Calculated properties

PBEsol ΔSCF on r2SCAN+rVV10 geometries gives a surface Zn atom (bonded to 3 O, and to Cl of the adsorbate; 1.7 Å below the adsorbate-free surface's top heavy atom) beside intact adsorbed GaCl3 on bare amorphous InGaZnO4 (coverage 0.86 per nm²) (remark: its lab check passed, but had no case like this; one small patch, and a learned potential made the glass; partly dissociated, with a bond stretched by over 18%; its calibration, in a metal, may not carry over) a Zn 2p3/2 binding energy (referenced to the vacuum level of the adsorbate-free surface, calibrated to one measured line) of 1027.41 eV.